Simulation summary

Task: estimate the LC-ωPBE-D3(BJ)/SMD//B3LYP-D4 result for Ge-Si bond oxidation in an aqueous medium with H$_{2}$O$_{2}$ as the oxidizing agent (SiGe represented by a Ge(SiH$_{3}$)(OH)$_{2}$-SiH$_{3}$ cluster) (no additional explicit water molecules, 1 M etchant, stepwise oxidation) (remark: this method missed its lab check; ωB97M-V's barriers for Ge and SiGe are far above those from measured etch rates).
Answer: Gibbs energy barrier at 25 °C (largest rise from the reactants or any minimum reached first) 129.6 kJ/mol and log10 of the Eyring rate per bond in s⁻¹ (25 °C, 1 mol/L of etchant) -9.9

Task: estimate the r2SCAN + harmonic transition-state theory result for diffusion of interstitial nitrogen in hexagonal TiB$_{2}$ (P6/mmm, no. 191) (fastest direction: [001], at 1 bar NH$_{3}$ and 1 bar H$_{2}$, dilute limit, compound formation neglected) (remark: not checked against measurements; one hop wasn't confirmed by a DFT saddle, so a barrier may be higher; reaching this path from the most stable site may cost more).
Answer: log10 of the permeability in atoms/(m s) (100 °C) -54.0, log10 of the permeability in atoms/(m s) (400 °C) -19.5 and log10 of the permeability in atoms/(m s) (800 °C) -3.3

Task: estimate the r²SCAN result for interstitial Ir in 4H-SiC (P63mc) (4H polytype, charge +1, atom: Ir with 3 C at 1.83 to 2.16 Å and 4 Si at 2.18 to 2.46 Å, part of the defect).
Answer: Bader charge of Ir (ground state) -0.92 e

Task: estimate the r²SCAN result for an O atom (bonded to 2 In, 1 Ga and 1 Zn; to 1 In, 1 Ga and 1 Zn without the defect; 2.82 Å from the defect) at interstitial H (charge -1; as a hydroxyl; nearest metals Zn at 2.3 Å, Zn at 2.3 Å, Zn at 2.5 Å, Zn at 2.6 Å and Zn at 2.8 Å) in amorphous InGaZnO_x (In/Ga/Zn molar ratio 2/1/3) (remark: such values missed their lab check; a learned potential made the glass; metals trap two of the electrons, and in HSE06 such forms are almost never as stable as charge +1; includes a lasting rearrangement of the glass).
Answer: quadrupole coupling C_Q of ¹⁷O -4.22 MHz and field-gradient asymmetry η 0.63

Task: estimate the HSE06 result for a substitutional cobalt impurity at the titanium site (Co$_{Ti}$) in rutile TiO$_{2}$ (P4$_{2}$/mnm, no. 136) (charge +2, spin 3/2, about Cs symmetry, nucleus: Ti with 6 O at 1.82 to 2.17 Å, 2.17 Å from the atom with the most spin) (remark: hardly checked against measurements for such a metal; a lower, rearranged state exists).
Answer: principal ⁴⁷Ti hyperfine value (smallest in size) 1.80 MHz, principal ⁴⁷Ti hyperfine value (middle in size) 1.98 MHz, principal ⁴⁷Ti hyperfine value (largest in size) 2.02 MHz and core-polarization part of the isotropic ⁴⁷Ti hyperfine coupling -0.47 MHz

Q: What does HSE06 on r2SCAN geometries give for a Ga atom (bonded to 4 O; 3.01 Å from the defect) at interstitial H (charge -1; as a hydroxyl; nearest metals Ga at 2.5 Å, Zn at 2.5 Å, Zn at 2.5 Å, Ga at 3.0 Å and Ga at 3.0 Å) in amorphous ternary oxide containing gallium and zinc in a mole ratio of 2 to 1 (remark: such values missed their lab check; a learned potential made the glass; metals trap two of the electrons; includes a lasting rearrangement of the glass)?
A: The quadrupole coupling C_Q of ⁷¹Ga is -14.3 MHz.

Task: estimate the LDA result for La,H-codoped polar orthorhombic ZrO$_{2}$ (Pca2₁) with La on 6.25% of cation sites and H on 3.12% of anion sites (zero external stress, single Zr$_{30}$La$_{2}$O$_{62}$H$_{2}$ SQS cell, concerted ferroelectric switching by O migration across the cation layers via Pbcm) (remark: not checked against measurements).
Answer: switching barrier 127.4 meV per formula unit, energy of the reversed state relative to the start, with the dopants left in place -0.1 meV per formula unit and spontaneous polarization (half the charge switched along c) 65.4 μC/cm²

Q: What does r2SCAN ΔSCF on r2SCAN+rVV10 geometries give for an O atom (bonded to C and Ti; one of 2 alike) of intact adsorbed Ti(OiPr)4 on bare (0001)-oriented β-Si$_{3}$N$_{4}$ surface (adsorbed at an areal density of 0.67/nm²) (remark: its lab check passed, but had no case like this; the surface is metastable, as it has a lower form)?
A: The core-level O 1s binding energy (from the vacuum level of the adsorbate-free surface, calibrated to one measured line) is 537.07 eV.

Task: estimate the binary-encounter-Bethe (BEB) theory on G0W0 levels//ωB97X-D3(BJ) result for gaseous Sn(nBu)Cl3 (name: butyltrichlorotin) (remark: not checked against measurements).
Answer: total electron-impact ionization cross section at 12 eV 0.201 Å², total electron-impact ionization cross section at 15 eV 3.13 Å², total electron-impact ionization cross section at 20 eV 9.20 Å², total electron-impact ionization cross section at 30 eV 17.6 Å², total electron-impact ionization cross section at 50 eV 24.1 Å² and total electron-impact ionization cross section at 70 eV 25.1 Å²

Q: What does r²SCAN give for a complex of a substitutional sulfur impurity at the oxygen site and a substitutional zirconium impurity at the silicon site (S$_{O}$–Zr$_{Si}$) in quartz (SiO$_{2}$) (P3$_{2}$21, no. 154) (spin magnetic moments of 0 and 1 μB in charge states +2 and +1, respectively, metastable in charge state +1) (remark: it has rearranged away from the named sites; the carrier changes its orbital on the way; one vibration describes it poorly; such barriers missed their lab check, and real ones can be far lower)?
A: The classical capture barrier from the configuration-coordinate curves (hole capture at charge +1) is 0.84 eV.

Q: What does r2SCAN+rVV10 give for the reaction WF6 → WF5* + F* (dissociative adsorption) on adsorbate-free Au(111) (slab model with a 1.16 nm² lateral cell) (remark: this method missed its lab check on barriers; a structure isn't fully relaxed)?
A: The reverse barrier is 0.06 eV.

Q: What does r²SCAN give for antimony diffusing by the vacancy mechanism in hexagonal NbSi$_{2}$ (P6$_{2}$22, no. 180) (Si-site substitutional–vacancy pair, vacancy also on the Si site) (remark: not checked against measurements; activation energies built on it missed their lab check)?
A: The migration barrier (in all three dimensions) is 1.19 eV and the top of the highest hop in which the guest moves (above the lowest guest-vacancy pair) is 0.91 eV.

Q: What does r2SCAN+rVV10 give for one H2O molecule in amorphous GeSe (at one cell's bottleneck, in a ring of 8 Ge and 6 Se atoms, centred 2.29 Å from the nearest atom of the undisturbed glass, closest contact O to Ge 2.09 Å, at the transition state) (remark: a learned potential made the glass; a lower path may be missing)?
A: The harmonic wavenumber of the guest with the glass held still (highest mode) is 3320 cm-1, the harmonic wavenumber of the guest with the glass held still (2nd highest mode) is 2950 cm-1, the harmonic wavenumber of the guest with the glass held still (3rd highest mode) is 1520 cm-1, the harmonic wavenumber of the guest with the glass held still (4th highest mode) is 790 cm-1, the harmonic wavenumber of the guest with the glass held still (5th highest mode) is 680 cm-1 and the harmonic wavenumber of the guest with the glass held still (6th highest mode) is 450 cm-1.

Q: What does harmonic transition-state theory on r2SCAN+rVV10//rev-vdW-DF2 give for the dissociation of adsorbed MoO$_{2}$Cl$_{2}$ into adsorbed MoOCl$_{2}$ and O on Si-precovered Mo(321) (5.4 Si atoms per nm²) (slab area 1.11 × 10⁻¹⁴ cm² per cell) (remark: the same calculation in rev-vdW-DF2 missed its lab check on clean surfaces' barriers; it may split as it lands; may be too fast, as any rise to the separated fragments isn't counted)?
A: The log10 of the forward rate constant in s⁻¹ (200 °C) is 8.0, the log10 of the forward rate constant in s⁻¹ (300 °C) is 8.8 and the log10 of the forward rate constant in s⁻¹ (400 °C) is 9.3.

Task: estimate the rev-vdW-DF2 result for an ordered monolayer of the thiol C11H24OS (R-SH → RS* + ½ H2, R = 11-hydroxyundecyl) on bare Pt(111) substrate (packing density 3.75 molecules/nm², 1 per supercell) (remark: this kind of calculation missed its lab check; such changes were mostly too negative).
Answer: change in work function on coating -2.23 eV

Task: estimate the r2SCAN + one-dimensional multiphonon theory with HSE06 coupling result for a complex of a substitutional nitrogen impurity at the oxygen site and the oxygen vacancy (N$_{O}$–V$_{O}$) in β-Ga$_{2}$O$_{3}$ (4-fold Ga-coordinated O site (mean distance 2.01 Å) and 3-fold Ga-coordinated O site (mean distance 1.87 Å), total magnetic moment 1 μB for q = +2 and 0 μB for q = +1, metastable configuration for q = +1) (remark: the host also self-traps holes; the repulsion is overstated; such values missed their lab check badly, and real capture can be far faster).
Answer: direct multiphonon capture cross-section at 300 K (hole capture at charge +1) 6.1e-21 cm²

Q: What does B3LYP-D4/C-PCM give for the aqueous cleavage of the Si-B bond of SiH2(OH)-BH3⁻ (a cluster model of boron-doped silicon) by water (helped by NH3) (3 additional explicit water molecules, 1 M etchant, direct pathway without adduct formation) (remark: this method missed its lab check)?
A: The Gibbs energy rise at 25 °C (between the two points that set ωB97M-V's barrier) is 127.7 kJ/mol.

Q: What does HSE06 on r2SCAN geometries give for an O atom (bonded to 2 Ga and 1 Zn; to 2 Ga and 2 Zn without the defect; 3.24 Å from the defect) at an O vacancy (charge 0; the missing O was bonded to 1 Ga and 3 Zn; nearest metals Zn at 1.7 Å, Zn at 1.7 Å, Zn at 1.9 Å, Ga at 2.1 Å and Ga at 3.3 Å) in amorphous In-Ga-Zn oxide (In:Ga:Zn = 1:3:6) (remark: such values missed their lab check; a learned potential made the glass)?
A: The quadrupole coupling C_Q of ¹⁷O is 4.13 MHz.

Q: What does dielectric-dependent r2SCAN hybrid on r2SCAN geometries give for Si on B's site at the As core of the 30° Shockley partial in BAs (F-43m) (Burgers vector 1/6⟨112⟩, line along ⟨110⟩, glide plane (111), core structure: glide set, with its core atoms paired along the line, one defect per 13.5 Å of line) (remark: the same calculation in r2SCAN missed its lab check in Si; includes the potential of a charged line, which depends on the cell)?
A: The binding energy to the dislocation (positive if they attract, Fermi level at mid-gap, charge -1 at the core and +1 in the bulk) is 0.91 eV.

Task: estimate the r2SCAN+rVV10 with PBEsol's Born charges and ε∞ result for a TiO$_{2}$/SiO$_{2}$ superlattice (anatase structure, (001) orientation) (2/1 layers, no applied stress, C2/c, ideal anatase a, b, c with a ≤ b, uniform domain at 0 K, clamped) (remark: this method missed its lab check).
Answer: lowest principal static permittivity 12.7, middle principal static permittivity 18.9 and highest principal static permittivity 19.3

Task: estimate the HSE06 on r2SCAN+rVV10 geometries result for Zn+Zr co-substituted Al$_{0.75}$Sc$_{0.25}$N in the zinc blende structure (cation site fractions: Zn 8.33%, Zr 8.33%) (stress-free, Al$_{28}$Sc$_{12}$Zr$_{4}$Zn$_{4}$N$_{48}$ SQS supercell, one configuration) (remark: not checked against measurements).
Answer: highest filled level relative to the wurtzite phase's (aligned at the anions) -0.01 eV and lowest empty level relative to the wurtzite phase's (aligned at the anions) -0.15 eV

Task: estimate the r²SCAN result for O interstitial near the amorphous Al$_{2}$O$_{3}$/amorphous SiO$_{2}$ interface (5.5 Å inside a-Al$_{2}$O$_{3}$ from interface 2, coordinated by 1 O (q = +2) or 2 Al (q = -2), E$_{F}$ = E$_{V}$ of a-Al$_{2}$O$_{3}$, O$_{2}$ molecule reference) (remark: one site in one model; the defect moves or rebonds away from this site; not converged with the cell's size; its depth differs with its charge; not checked against measurements).
Answer: formation energy (charge -2) 3.09 eV

Task: estimate the HSE06 on r2SCAN geometries result for an In atom (bonded to 6 O; to 5 O without the defect; 3.61 Å from the defect) at an O vacancy (charge 0; the missing O was bonded to 3 In and 1 Zn; nearest metals In at 1.2 Å, In at 2.2 Å, In at 2.4 Å, Zn at 2.6 Å and In at 3.6 Å) in amorphous ternary oxide containing indium and zinc in a mole ratio of 2 to 1 (remark: such values missed their lab check, which had only other elements; a learned potential made the glass; it may ionize in a larger cell).
Answer: quadrupole coupling C_Q of ¹¹⁵In 144 MHz

Task: estimate the PBEsol ΔSCF on r2SCAN+rVV10 geometries result for an N atom (bonded to H, C and Si) of intact adsorbed SiH2(NHtBu)2 on NiSi(010) (clean surface, Pnma indexing, b = shortest axis) (adsorbed at an areal density of 0.44/nm²) (remark: its lab check passed, but had no case like this; the thin slab distorts; the surface is metastable, as it has a lower form).
Answer: core-level N 1s binding energy (from the Fermi level, calibrated to one measured line) 398.67 eV